| compound | case | functional | remark | work function difference (coated minus uncoated) [eV] |
|---|---|---|---|---|
| clean Cu(111) | ordered monolayer of the phosphonic acid C18H39O3P (R-PO(OH)2 → RPO3H* + ½ H2, R = octadecyl), 5.21 molecules per nm², 2 per cell | rev-vdW-DF2 | this kind of calculation missed its lab check; such changes were mostly too negative | -1.07 |